First-principles data

PBEsol+Gutzwiller run on Nb2Ni3CdSn3 in I-4m2 finished: quasiparticle mass renormalisation m*/m_DFT within the Gutzwiller approximation (GA) = 1.05, Sommerfeld constant per mole of formula units from the Gutzwiller method = 5.8 mJ/(mol K²), single-component local moment m_rms of the most magnetic site within the Gutzwiller approximation (GA) = 1.69 μB
PBEsol+Gutzwiller run on SrLa3FeN4 in P4/nmm finished: quasiparticle mass renormalisation m*/m_DFT within the Gutzwiller approximation (GA) = 1.90, Sommerfeld constant per mole of formula units from the Gutzwiller method = 39.9 mJ/(mol K²), single-component local moment m_rms of the most magnetic site within the Gutzwiller approximation (GA) = 1.97 μB
PBEsol+Gutzwiller run on Ni4PdPt in C2/m finished: quasiparticle mass renormalisation m*/m_DFT within the Gutzwiller approximation (GA) = 1.23, Sommerfeld constant per mole of formula units from the Gutzwiller method = 43.3 mJ/(mol K²), single-component local moment m_rms of the most magnetic site within the Gutzwiller approximation (GA) = 1.15 μB
PBEsol+Gutzwiller run on 2H-barium cobaltite finished: quasiparticle mass renormalisation m*/m_DFT within the Gutzwiller approximation (GA) = 1.29, Sommerfeld constant per mole of formula units from the Gutzwiller method = 23.9 mJ/(mol K²), single-component local moment m_rms of the most magnetic site within the Gutzwiller approximation (GA) = 1.47 μB
PBEsol+Gutzwiller run on antiperovskite Co3ZnN finished: quasiparticle mass renormalisation m*/m_DFT within the Gutzwiller approximation (GA) = 1.32, Sommerfeld constant per mole of formula units from the Gutzwiller method = 20.4 mJ/(mol K²), single-component local moment m_rms of the most magnetic site within the Gutzwiller approximation (GA) = 1.42 μB
PBEsol+Gutzwiller run on Fe5B2 in Cmmm finished: quasiparticle mass renormalisation m*/m_DFT within the Gutzwiller approximation (GA) = 1.30, Sommerfeld constant per mole of formula units from the Gutzwiller method = 69.6 mJ/(mol K²), single-component local moment m_rms of the most magnetic site within the Gutzwiller approximation (GA) = 1.83 μB